Computed values

1. Na3SmMn3O3(AsO4)3 (P63/m): r2SCAN+U ⟨V_Bader⟩(Na) 9.4 Å³, ⟨V_Bader⟩(Sm) 15.0 Å³, ⟨V_Bader⟩(Mn) 7.8 Å³, ⟨V_Bader⟩(As) 7.6 Å³, ⟨V_Bader⟩(O) 15.1 Å³
2. ScTa5C5 (C2/m): r²SCAN nearest-neighbour Ta–C distance 2.13 Å, nearest-neighbour Sc–C distance 2.25 Å
3. Mg2Zr (C2/m): r²SCAN unscreened Drude plasma energy 3.36 eV, minimum unscreened plasma energy over polarizations 3.26 eV, ħω of the lowest plasmon 13.04 eV, −ε′/ε″ (633 nm) 0.15, solar absorptance of an opaque sample 38 %, daylight transmittance of a 10 nm film 18 %
4. AgAu2Zn (Imm2): r²SCAN theoretical energy gap including spin-orbit interaction 0.00 eV